{"formula": "gaseous Mn(CO)", "case": "name: carbonylmanganese", "xc": "B2GP-PLYP-D3(BJ)//ωB97X-D3(BJ)", "remark": "not checked against measurements", "vertical ionization energy [eV]": 7.33, "adiabatic electron affinity [eV]": 0.01}